{"compound": "Mg4PdAl", "space_group": "I422", "method": "r2SCAN", "resistivity–mean free path product along the worst axis [×10⁻¹⁶ Ω m²]": 16.0}
{"compound": "BaSrIr2N2", "space_group": "P-4m2", "method": "r2SCAN", "R(450 nm) [%]": 39, "R(550 nm) [%]": 37, "R(633 nm) [%]": 56, "R(650 nm) [%]": 57}
{"compound": "Gd4Fe4O11", "space_group": "P1", "method": "r2SCAN", "mean-field ordering temperature [K]": 642, "ΘCW [K]": -222}
{"compound": "Zr4RhPt", "space_group": "Cmmm", "method": "r2SCAN", "density of states at the Fermi level [per eV per atom]": 0.61}
{"compound": "Gd2MgTiO6", "space_group": "P21/c", "method": "r2SCAN", "electric field gradient Vzz at Gd [×10²¹ V/m²]": -14.6, "EFG asymmetry (Gd)": 0.28, "Gd quadrupolar coupling constant CQ (absolute value) [MHz]": 447, "maximum gadolinium nuclear quadrupole resonance (NQR) frequency [MHz]": 226, "electric field gradient Vzz at Mg [×10²¹ V/m²]": 0.29, "EFG asymmetry (Mg)": 0.66}
{"compound": "CsPuMo2O8", "space_group": "P-3m1", "method": "r2SCAN+U", "formation energy from the elements [eV atom⁻¹]": -2.43}
{"compound": "Ba2AgAuAs2", "space_group": "P-6m2", "method": "r2SCAN+rVV10", "perceptual lightness L*": 74, "a*": -6, "b* value": 5, "CIELAB chroma": 8}
{"compound": "V6PtGa5", "space_group": "Immm", "method": "r2SCAN", "modulus of rigidity [GPa]": 57.7, "modulus of elasticity [GPa]": 152, "transverse contraction ratio": 0.31, "ρ [g cm⁻³]": 8.22, "hydrostatic bulk modulus [GPa]": 134, "universal elastic anisotropy index": 8.6}
{"compound": "Hf2TiNi4Sb4", "space_group": "I-42m", "method": "r2SCAN + spin-orbit coupling", "hole-band spin splitting [meV]": 2, "spin-splitting coefficient αVB [eV Å]": 0.10, "CB spin splitting [meV]": 8}
{"compound": "Li2Mg3Si2", "space_group": "R3m", "method": "r2SCAN shifted to the HSE06 gap", "calculated offset of the absorption onset above the band gap [eV]": 1.00, "energy at which direct absorption first reaches 10 per micrometre [eV]": 2.23, "optical absorption coefficient for vertical transitions at a wavelength of 589 nm [per μm]": 8.3, "maximum theoretical PV efficiency for a 0.5-micrometer-thick absorber (direct absorption only) [%]": 3.9}
{"compound": "Sc5Rh4Zn", "space_group": "P4/mmm", "method": "r2SCAN", "formation energy from the elements [eV atom⁻¹]": -0.94}
{"compound": "Ce2H2IBr3", "space_group": "P3m1", "method": "r2SCAN+rVV10", "net spin moment [μ_B/atom]": 0.00}
{"compound": "CsRbK4Bi2", "space_group": "P-6m2", "method": "HSE06", "calculated Eg [eV]": 0.21}
{"compound": "Cd2Ge7O16", "space_group": "P-4b2", "method": "r2SCAN", "electron effective mass mn* (density of states) [m_0]": 0.30, "effective density of states at the conduction band edge at room temperature [cm^-3]": 4.2e+18, "spacing of the two lowest CBs [eV]": 1.77, "hole effective mass [m_0]": 13, "density of states effective mass of holes [m_0]": 13, "valence-band effective DOS at room temperature [cm^-3]": 1.1e+21}
{"compound": "Bi2CoO3(SO4)", "space_group": "Pbcm", "method": "r2SCAN+U+rVV10", "mean local plus induced spin moment per Co atom [Bohr magnetons]": 3}
{"compound": "Sc5Pd2As", "space_group": "I4/mcm", "method": "r2SCAN", "average Bader charge of Sc [e]": 1.36, "average Bader charge of Pd [e]": -2.16, "average Bader charge of As [e]": -2.22}